{"formula": "low-density a-InGaZnO4 model with ρ = 5.24 g·cm⁻³", "case": "Zn atom (with a share of the trapped electrons; neighbours O at 1.97, 2.09 and 2.11 Å; nearest metal Ga at 2.49 Å; 1.76 Å from the defect) at an O vacancy (charge 0; the missing O was bonded to 1 In, 1 Ga and 1 Zn; nearest metals Ga at 1.4 Å, Zn at 1.8 Å, In at 2.2 Å, Zn at 3.0 Å and In at 3.5 Å)", "xc": "HSE06 on r2SCAN geometries", "remark": "such values missed their lab check; a learned potential made the glass", "⁶⁷Zn quadrupole coupling constant (C_Q) [MHz]": 27.7, "EFG asymmetry parameter η": 0.75}